Calculations on Mn on Si's site in diamond cubic Si (space group Fd-3m) (charge +1, spin 1, about Td symmetry, nucleus: Si with 4 Si at 2.36 Å, 5.95 Å from the atom with the most spin, mean of 12 alike) with DD-PBE0 on HSE06 geometries (remark: may be spin-contaminated; the isotropic part lacks core polarization) yield an isotropic ²⁹Si hyperfine coupling a of 1.81 MHz and an axial ²⁹Si hyperfine coupling b (A∥ = a + 2b) of 1.29 MHz. With r2SCAN on HSE06 geometries, we obtain for silicon on the nitrogen site paired with a nitrogen-site vacancy in beta-silicon nitride (charge -3, spin 1/2, on the N site with 3 Si at a mean 1.74 Å and the N site with 3 Si at a mean 1.74 Å, about C1 symmetry, nucleus: Si with 3 Si at 2.18 to 2.20 Å, part of the defect, 3.39 Å from the atom with the most spin) (remark: the isotropic part lacks core polarization) an isotropic ²⁹Si hyperfine coupling a of 18.1 MHz and an axial ²⁹Si hyperfine coupling b (A∥ = a + 2b) of 2.70 MHz. With PBEsol on HSE06 geometries, we obtain for a fluorine-for-carbon substitution in 4H-silicon carbide (4H polytype, charge +2, spin 1/2, on the quasi-cubic site of C, about Cs symmetry, nucleus: Si with 3 C at 1.82 to 1.84 Å, with the most spin, mean of 2 alike) (remark: this charge is never the stable one; the isotropic part lacks core polarization) an isotropic ²⁹Si hyperfine coupling a of -79.0 MHz and an axial ²⁹Si hyperfine coupling b (A∥ = a + 2b) of -28.4 MHz. Calculations on an arsenic-for-silicon substitution paired with an arsenic-for-silicon substitution in α-quartz silica (space group No. 154) (charge +1, spin 1/2, about C1 symmetry, nucleus: Si with 4 O at 1.61 to 1.64 Å, 3.19 Å from the atom with the most spin) with DD-PBE0 on HSE06 geometries (remark: this charge is never the stable one; the isotropic part lacks core polarization) yield an isotropic ²⁹Si hyperfine coupling a of -27.7 MHz and an axial ²⁹Si hyperfine coupling b (A∥ = a + 2b) of -2.13 MHz. Calculations on F on O's site next to a vacancy of Si in Si2N2O (space group Cmc21) (charge -2, spin 1/2, about C1 symmetry, nucleus: Si with 1 O at 1.63 Å and 3 N at 1.68 to 1.76 Å, 1.68 Å from the atom with the most spin, mean of 2 alike) with HSE06 hybrid DFT (remark: the isotropic part lacks core polarization) yield an isotropic ²⁹Si hyperfine coupling a of 31.9 MHz and an axial ²⁹Si hyperfine coupling b (A∥ = a + 2b) of -2.47 MHz.